Calculations on Co(C₃H₆NO₂)(H₂O)₄⁺ (aq) (octahedral, quartet, ligand bound by 1 amine N and 1 carboxyl O; ligand, in any protonation state: L-alaninate) with B3LYP-D4/C-PCM with no outer waters yield a O-H bond length of the most positive H of 0.971 Å, a zero-point energy of 512.4 kJ/mol and a coordination number of Co of 6. With B3LYP-D4/C-PCM with no outer waters, we obtain for the water-solvated [Co(C₂H₂O₂S)(H₂O)₄] complex (octahedral, quartet, ligand bound by 1 carboxyl O and 1 thiol S; ligand, in any protonation state: thioglycolate) a O-H bond length of the most positive H of 0.971 Å, a zero-point energy of 363.4 kJ/mol and a coordination number of Co of 6. With B3LYP-D4/C-PCM with no outer waters, we obtain for MoO₂(OH)(H₂O)₃⁺ (aq) (distorted octahedral, singlet) a O-H bond length of the most positive H of 0.974 Å, a zero-point energy of 247.7 kJ/mol and a coordination number of Mo of 6. With B3LYP-D4/C-PCM with no outer waters, we obtain for the water-solvated [BF₃(H₂O)] complex (tetrahedral, singlet) a O-H bond length of the most positive H of 0.977 Å, a zero-point energy of 99.1 kJ/mol and a coordination number of B of 4. Calculations on [MoO₃(H₃SiO₄)]- in aqueous media (tetrahedral, singlet, ligand bound by 1 O, protonated at O ×3; ligand, in any protonation state: silicate) with B3LYP-D4/C-PCM with no outer waters yield a O-H bond length of the most positive H of 0.969 Å, a zero-point energy of 146.2 kJ/mol and a coordination number of Mo of 4. Calculations on Co(C₆H₄NO₂)(H₂O)₄⁺ (aq) (octahedral, quartet, ligand bound by 1 carboxyl O and 1 ring N; ligand, in any protonation state: picolinate) with B3LYP-D4/C-PCM with no outer waters yield a O-H bond length of the most positive H of 0.971 Å, a zero-point energy of 500.4 kJ/mol and a coordination number of Co of 6. With B3LYP-D4/C-PCM with no outer waters, we obtain for aqueous [SbCl(OH)5]⁻ (octahedral, singlet) a O-H bond length of the most positive H of 0.971 Å, a zero-point energy of 174.2 kJ/mol and a coordination number of Sb of 6. With B3LYP-D4/C-PCM with no outer waters, we obtain for [Ge(C₂H₄NO₂)(OH)₅]²⁻ in aqueous solution (octahedral, singlet, ligand bound by 1 amine N; ligand, in any protonation state: glycinate) a O-H bond length of the most positive H of 0.968 Å, a zero-point energy of 359.8 kJ/mol and a coordination number of Ge of 6. With B3LYP-D4/C-PCM with no outer waters, we obtain for aqueous [Co(C2HO4)(H2O)5]⁺ (octahedral, quartet, ligand bound by 1 carboxyl O, protonated at carboxyl O; ligand, in any protonation state: oxalate) a O-H bond length of the most positive H of 0.971 Å, a zero-point energy of 422.3 kJ/mol and a coordination number of Co of 6. Calculations on Hg(NO₃)(H₂O)₅⁺ (aq) (octahedral, singlet, ligand bound by 1 O; ligand, in any protonation state: nitrate) with B3LYP-D4/C-PCM with no outer waters yield a O-H bond length of the most positive H of 0.972 Å, a zero-point energy of 358.2 kJ/mol and a coordination number of Hg of 6. With B3LYP-D4/C-PCM with no outer waters, we obtain for the [Ga(CN)(H₂O)₅]²⁺ complex in water (octahedral, singlet, ligand bound by 1 C; ligand, in any protonation state: cyanide) a O-H bond length of the most positive H of 0.974 Å, a zero-point energy of 353.7 kJ/mol and a coordination number of Ga of 6. With B3LYP-D4/C-PCM with no outer waters, we obtain for aqueous [Ta(CH3O3S)(OH)4(H2O)] (distorted octahedral, singlet, ligand bound by 1 sulfuryl O; ligand, in any protonation state: methanesulfonate) a O-H bond length of the most positive H of 0.971 Å, a zero-point energy of 334.9 kJ/mol and a coordination number of Ta of 6.